Simulation summary

| compound | symmetry | functional | formation energy from the elements [eV per atom] |
|---|---|---|---|
| TiVN2 | I41/amd | r2SCAN meta-GGA | -1.62 |
| W2ThYN6 | R32, #155 | r2SCAN meta-GGA | -1.24 |
| Mn6ZnO7 | R-3m, #166 | r²SCAN+U | -1.91 |
| Fe2LaSrO6 | R-3, #148 | r²SCAN+U | -2.55 |
| Hf3Pt4Sb4 | I-42m | r2SCAN meta-GGA | -0.96 |
| SbAsO3 | P21/c, #14 | r2SCAN meta-GGA | -1.35 |
| Cu3Zr5 | P63/mcm, #193 | r2SCAN meta-GGA | -0.04 |
| Hf2MnSrO6 | Pmc21, #26 | r²SCAN+U | -3.38 |